DFT results

formula, system, method, remark, "E_seg,min (from a bulk Ir interstitial site, negative if bound) [eV]"
H in the symmetric tilt Σ3(111)/[1-10] GB of fcc Ir, 1 solute atom per 0.77 nm², r2SCAN, this method missed its lab check, -0.01